Simulation summary

Sc4BSeS2 (I-4m2) / r2SCAN meta-GGA / reflectance at a wavelength of 450 nm 32 % / reflectance at a wavelength of 550 nm 32 % / reflectance at a wavelength of 633 nm 33 % / reflectance at a wavelength of 650 nm 34 %
C12H20AuF6N4Sb (P-1) / r2SCAN+rVV10 / energy separation between the two highest valence bands 0.36 eV
ScNiF6 (R-3) / r2SCAN+U / single-crystal elastic constant C11 60.2 GPa / single-crystal elastic constant C12 -22.5 GPa / single-crystal elastic constant C13 23.5 GPa / single-crystal elastic constant C33 94.8 GPa / single-crystal elastic constant C44 54.1 GPa / single-crystal elastic constant C14 -26.4 GPa
iron(II) diphosphate (P-1) / r2SCAN+U / number of electrons in occupied 3d states per Fe atom 6.2 / centre of gravity of the occupied Fe 3d states with respect to the top of the valence band -3.23 eV / number of electrons in occupied 3p states per P atom 0.9 / centre of gravity of the occupied P 3p states with respect to the top of the valence band -6.87 eV / number of electrons in occupied 2p states per O atom 4.9 / centre of gravity of the occupied O 2p states with respect to the top of the valence band -4.70 eV
PdAg2F6 (P42/mnm) / r2SCAN meta-GGA / calculated Eg^dir 1.14 eV
Zn2Pt4La3 (C2/m) / r2SCAN meta-GGA / DOS at EF 0.57 per eV per atom
ScBa3Sb3 (P21/c) / r2SCAN+rVV10 / calculated Eg^dir 1.32 eV / calculated E_gap with SO coupling 1.26 eV
GaIrYLa (Amm2) / r2SCAN meta-GGA / DOS at the Fermi level (SOC included) 0.75 per eV per atom
AlMnNa2S4 (I-4) / r2SCAN meta-GGA / atomic volume 21.6 Å³/atom
Na2C6O4Br2·4H2O (P-1) / r2SCAN+rVV10 / electron effective mass at 15° from the b axis 7.5 m_0 / effective mass mn* for electrons 18° away from the a axis 17 m_0
Pd16S7 (I-43m) / r2SCAN meta-GGA / optical absorption per unit volume of a small spherical particle in water between 400 and 700 nm 18 μm²/μm³ / optical absorption per unit volume of a small spherical particle in water between 700 and 1350 nm 5.8 μm²/μm³
Ag3CeI2Br6 (C2/m) / r2SCAN+rVV10 / atomic volume 30.5 Å³/atom
CuNi2Y3 (P4/mmm) / r2SCAN meta-GGA / colour parameter L* 71 / a* coordinate in CIELAB color space 2 / b* value 4 / colour coordinate C* (CIELAB) 5
GaScSr2S5 (Cmc21) / r2SCAN meta-GGA / average Bader charge of Sr 1.55 e / average Bader charge of Sc 1.88 e / average Bader charge of Ga 1.29 e / average Bader charge of S -1.25 e
La5CSe4 (I4) / r2SCAN+rVV10 / shear modulus of elasticity 40.4 GPa / Young's modulus E 103 GPa / Poisson's ratio 0.27 / mass per unit volume 6.33 g/cm^3 / inverse volume compressibility 75.2 GPa / universal anisotropy index (5G_V/GR + KV/KR − 6) 1.3
Pt6Fe5Ta (Cmmm) / r2SCAN meta-GGA / volume dependence of the magnetic moment, ∂ln m/∂ln V 0.50 / inverse volume compressibility 224 GPa
Sn4Sb2TeSe (Fmm2) / r2SCAN+rVV10 / shear modulus of elasticity 18.1 GPa / Young's modulus E 48.1 GPa / Poisson's ratio 0.33 / mass per unit volume 6.64 g/cm^3 / inverse volume compressibility 47.9 GPa / universal anisotropy index (5G_V/GR + KV/KR − 6) 2.0
ordered Cd0.875Zn0.125Te (F-43m) / r2SCAN+rVV10 shifted to the HSE06 gap / α_dir(589 nm) 4.4 per μm / ideal solar cell efficiency for a 0.5 μm thick absorber with direct absorption only 28.6 %
W2NpNaO8 (I-4) / HSE06 hybrid DFT / calculated band gap 2.44 eV
trihafnium tetranitride (R-3m) / r2SCAN meta-GGA / E_above_hull 79 meV/atom / cohesive energy per atom 7.26 eV per atom / mass per unit volume 11.7 g/cm^3 / DFT+SOC formation energy -1.791 eV per atom; vs expt.: Hf3N4 (cubic (c-Hf3N4), I-43d): density = 13.06 g/cm³
La5PTe5 (C2/m) / r2SCAN+rVV10 / DOS at EF 0.40 per eV per atom
Al9Ni3Sc (R32) / r2SCAN meta-GGA / shortest Ni–Al bond length 2.31 Å / shortest Sc–Al bond length 2.91 Å
UCuTl2Br8 (P2/m) / r2SCAN+U / electron density-of-states effective mass 3.8 m_0 / conduction band effective density of states Nc at 300 K 1.8e+20 cm^-3 / energy distance to the next-lowest conduction band with the same spin orientation 0.36 eV / mh* 6.0 m_0 / mdh* 7.9 m_0 / Nv at 300 K 5.6e+20 cm^-3
Zr2MnTl2S6 (C2/m) / r2SCAN+rVV10 / number of electrons in occupied 3p states per S atom 4.7 / centre of gravity of the occupied S 3p states with respect to the top of the valence band -2.80 eV
NaGe3As3 (Pmc21) / r2SCAN+rVV10 / average Bader volume of Na 10.4 Å3 / average Bader volume of Ge 22.2 Å3 / average Bader volume of As 30.7 Å3
Nb14Ba4O23 (Cmmm) / r2SCAN meta-GGA / absorptive part of the interband relative permittivity at 0.5 eV 18 / absorptive part of the interband relative permittivity at 0.75 eV 15 / absorptive part of the interband relative permittivity at 1 eV 9.1 / absorptive part of the interband relative permittivity at 1.25 eV 8.5 / absorptive part of the interband relative permittivity at 1.5 eV 7.2 / absorptive part of the interband relative permittivity at 2 eV 11
Ag3PdMg6 (P21/m) / r2SCAN meta-GGA / average Bader charge of Mg 1.48 e / average Bader charge of Pd -3.01 e / average Bader charge of Ag -1.96 e
CeNiB2O6 (R-3) / r2SCAN+U / separation of the two highest valence bands in the VBM spin channel 0.01 eV
Nb3CuO8 (P21/c) / r2SCAN meta-GGA / effective mass mn* for electrons 7° away from the a axis 3.4 m_0 / conduction-band effective mass at 7° from the normal to the (001) plane 4.6 m_0 / me*[010] 15 m_0
Sn2In7Ca2 (C2/m) / r2SCAN meta-GGA / single-crystal elastic constant C46 2.4 GPa
SnAu6La2 (P-3m1), 119Sn Mössbauer spectroscopy / r2SCAN meta-GGA / δIS (Sn, rel. to CaSnO3 or SnO2) 1.81 mm/s / Sn quadrupole splitting -0.71 mm/s / Sn-site Vzz 8.51 ×10²¹ V/m² / Sn-site field-gradient asymmetry parameter 0.00
CuMg4 (I4/m) / r2SCAN meta-GGA / Cu 3d PDOS at EF (states/eV/Cu atom) 0.049